{"compound": "B3 aluminium arsenide", "system": "Al-site Ti, net magnetization 0 μB (q = +1), 1 μB (q = 0)", "method": "DD-r2SCAN + one-dimensional multiphonon theory with HSE06 coupling", "remark": "other routes probably dominate; such values missed their lab check badly, and real capture can be far faster", "σ_p (direct multiphonon, 300 K, q = 0) [cm²]": 7.8e-24}
{"compound": "HfZrO4", "space_group": "Pc", "system": "F on O's site next to interstitial H, on the O site with 1 Hf + 2 Zr neighbours at a mean 2.11 Å, net spin 0 μB at charge 0 and 1 μB at charge -1", "method": "HSE06 + one-dimensional multiphonon theory", "remark": "one charge is never the lowest (negative U); from an extrapolated curve; such values missed their lab check badly, and real capture can be far faster", "direct nonradiative multiphonon electron capture cross section at room temperature, initial charge state 0 [cm²]": 1.7e-15, "direct nonradiative multiphonon electron capture cross section at T = 150 K, initial charge state 0 [cm²]": 1.2e-15, "direct nonradiative multiphonon electron capture cross section at T = 450 K, initial charge state 0 [cm²]": 1.9e-15, "C_n (300 K, direct multiphonon capture, defect charge q = 0 before capture) [cm³/s]": 1.4e-08, "E_σ for electron capture near 300 K, initial charge state q = 0 [eV]": 0.01}
{"compound": "4H-carborundum", "system": "complex of Si-site Ge and a C-site vacancy, hk configuration, Si(h) and C(k) sites, total magnetic moment 1 μ_B for q = +1 and 0 μ_B for q = 0", "method": "r2SCAN + one-dimensional multiphonon theory with HSE06 coupling", "remark": "from an extrapolated curve; other routes probably dominate; such values missed their lab check badly, and real capture can be far faster", "direct nonradiative multiphonon electron capture cross section at room temperature, initial charge state +1 [cm²]": 1.7e-16}
{"compound": "A-type lanthanum(III) oxide", "system": "La-site Ni, net magnetization 3 μB (q = 0), 2 μB (q = -1)", "method": "DD-r2SCAN + one-dimensional multiphonon theory with HSE06 coupling", "remark": "the host also self-traps holes; from an extrapolated curve; other routes probably dominate; depends on where the coupling is taken; such values missed their lab check badly, and real capture can be far faster", "σ_p (direct multiphonon, 300 K, q = -1) [cm²]": 7.4e-16}
{"compound": "α-aluminium oxide", "space_group": "R-3c", "system": "Al-site Re, net magnetization 3 μB (q = +1), 2 μB (q = 0)", "method": "HSE06 + one-dimensional multiphonon theory", "remark": "from an extrapolated curve; other routes probably dominate; depends on where the coupling is taken; such values missed their lab check badly, and real capture can be far faster", "direct nonradiative multiphonon electron capture cross section at room temperature, initial charge state +1 [cm²]": 3.2e-22, "direct nonradiative multiphonon electron capture cross section at T = 150 K, initial charge state +1 [cm²]": 3.7e-22, "direct nonradiative multiphonon electron capture cross section at T = 450 K, initial charge state +1 [cm²]": 6.8e-22, "C_n (300 K, direct multiphonon capture, defect charge q = +1 before capture) [cm³/s]": 6e-15, "E_σ for electron capture near 300 K, initial charge state q = +1 [eV]": 0.02}
{"compound": "diamond cubic Si", "space_group": "Fd-3m", "system": "C on Si's site next to N on Si's site, net spin 1 μB at charge 0 and 0 μB at charge -1", "method": "DD-r2SCAN + one-dimensional multiphonon theory with HSE06 coupling", "remark": "other routes probably dominate; such values missed their lab check badly, and real capture can be far faster", "direct nonradiative multiphonon electron capture cross section at room temperature, initial charge state 0 [cm²]": 3.5e-19}
{"compound": "wurtzite AlN", "space_group": "P63mc", "system": "vacancy of Al next to a vacancy of N, net spin 1 μB at charge -1 and 0 μB at charge -2", "method": "DD-r2SCAN + one-dimensional multiphonon theory with HSE06 coupling", "remark": "the carrier changes its orbital on the way; from an extrapolated curve; other routes probably dominate; such values missed their lab check badly, and real capture can be far faster", "σ_p (direct multiphonon, 300 K, q = -2) [cm²]": 3.7e-21}
{"compound": "anatase titanium(IV) oxide", "space_group": "I4₁/amd", "system": "Ti-site Ni, net magnetization 1 μB (q = +1), 0 μB (q = 0)", "method": "HISS + one-dimensional multiphonon theory with HSE06 coupling", "remark": "the same atoms are lower as another defect; a lower electronic state was found; other routes probably dominate; such values missed their lab check badly, and real capture can be far faster", "direct nonradiative multiphonon electron capture cross section at room temperature, initial charge state +1 [cm²]": 5.5e-23}
{"compound": "MgO", "space_group": "Fm-3m", "system": "Tc on Mg's site, net spin 2 μB at charge +1 and 1 μB at charge 0", "method": "HSE06 + one-dimensional multiphonon theory", "remark": "the carrier changes its orbital on the way; from an extrapolated curve; other routes probably dominate; such values missed their lab check badly, and real capture can be far faster", "direct nonradiative multiphonon electron capture cross section at room temperature, initial charge state +1 [cm²]": 1.2e-23, "direct nonradiative multiphonon electron capture cross section at T = 150 K, initial charge state +1 [cm²]": 1.7e-23, "direct nonradiative multiphonon electron capture cross section at T = 450 K, initial charge state +1 [cm²]": 1.5e-23, "C_n (300 K, direct multiphonon capture, defect charge q = +1 before capture) [cm³/s]": 2.4e-16, "E_σ for electron capture near 300 K, initial charge state q = +1 [eV]": 0.00}
{"compound": "wurtzite GaN", "space_group": "P63mc", "system": "Li on Ga's site next to O on N's site, net spin 2 μB at charge +1 and 1 μB at charge 0", "method": "HISS + one-dimensional multiphonon theory with HSE06 coupling", "remark": "such values missed their lab check badly, and real capture can be far faster", "σ_p (direct multiphonon, 300 K, q = 0) [cm²]": 1.4e-15}
{"compound": "zinc-blende gallium monoarsenide", "system": "complex of Ga-site Be and a Ga-site vacancy, spin-polarized, total moment 0 μB at charge state 0 and 1 μB at charge state -1, not the lowest-energy structure but a metastable one at charge state -1", "method": "r2SCAN + one-dimensional multiphonon theory with HSE06 coupling", "remark": "the same atoms are lower as another defect; the spin is unsure; may be a broken-symmetry spin state; from an extrapolated curve; near or past the s-wave limit, so it only shows fast capture; such values missed their lab check badly, and real capture can be far faster", "σ_p (direct multiphonon, 300 K, q = -1) [cm²]": 2.6e-13}
{"compound": "beta-trisilicon tetranitride", "system": "complex of Si-site C and Si-site Ge, net magnetization 1 μB (q = -1), 0 μB (q = -2)", "method": "HISS + one-dimensional multiphonon theory with HSE06 coupling", "remark": "such values missed their lab check badly, and real capture can be far faster", "direct nonradiative multiphonon electron capture cross section at room temperature, initial charge state -1 [cm²]": 2.2e-16}
{"compound": "zinc-blende GaP", "space_group": "F-43m", "system": "Sb on Ga's site, net spin 0 μB at charge +2 and 1 μB at charge +1", "method": "DD-r2SCAN + one-dimensional multiphonon theory with HSE06 coupling", "remark": "other routes probably dominate; such values missed their lab check badly, and real capture can be far faster", "σ_p (direct multiphonon, 300 K, q = +1) [cm²]": 2.7e-23}
{"compound": "tetragonal strontium titanium oxide", "system": "Ti-site Hg, spin-polarized, total moment 1 μB at charge state +1 and 0 μB at charge state 0, not the lowest-energy structure but a metastable one at charge state +1", "method": "HSE06 + one-dimensional multiphonon theory", "remark": "one charge is never the lowest (negative U); depends on the cell's size; may include a distortion of the host itself; from an extrapolated curve; such values missed their lab check badly, and real capture can be far faster", "σ_p (direct multiphonon, 300 K, q = 0) [cm²]": 2.7e-15, "σ_p (direct multiphonon, 150 K, q = 0) [cm²]": 4.1e-15, "σ_p (direct multiphonon, 450 K, q = 0) [cm²]": 2.1e-15, "direct multiphonon rate coefficient for hole capture at room temperature into the defect with initial charge q = 0 [cm³/s]": 1.8e-08, "thermal activation energy of σ_p near 300 K, hole capture by the defect in charge state 0 [eV]": -0.02}
{"compound": "InGaZnO4", "space_group": "P2/m", "system": "Hf on In's site next to W on In's site, with its cations ordered, on the In site with 6 O neighbours at a mean 2.19 Å and the In site with 6 O neighbours at a mean 2.19 Å, net spin 1 μB at charge +3 and 2 μB at charge +2, in a metastable form at charge +3", "method": "r2SCAN + one-dimensional multiphonon theory with HSE06 coupling", "remark": "the pair isn't bound at some charges; from an extrapolated curve; other routes probably dominate; such values missed their lab check badly, and real capture can be far faster", "direct nonradiative multiphonon electron capture cross section at room temperature, initial charge state +3 [cm²]": 1.6e-16}
{"compound": "wurtzite BeO", "space_group": "P63mc", "system": "B on Be's site, net spin 0 μB at charge +1 and 1 μB at charge 0", "method": "HSE06 + one-dimensional multiphonon theory", "remark": "one charge is never the lowest (negative U); one vibration describes it poorly; from an extrapolated curve; other routes probably dominate; such values missed their lab check badly, and real capture can be far faster", "direct nonradiative multiphonon electron capture cross section at room temperature, initial charge state +1 [cm²]": 3.7e-19, "direct nonradiative multiphonon electron capture cross section at T = 150 K, initial charge state +1 [cm²]": 6.9e-20, "direct nonradiative multiphonon electron capture cross section at T = 450 K, initial charge state +1 [cm²]": 5.1e-18, "C_n (300 K, direct multiphonon capture, defect charge q = +1 before capture) [cm³/s]": 5.7e-12, "E_σ for electron capture near 300 K, initial charge state q = +1 [eV]": 0.15}